Computed values

## Ag₃BiO₆ in Cmmm, No. 65
SevenNet-l3i5 (machine-learned potential) results
ΔEf: -0.26 eV/atom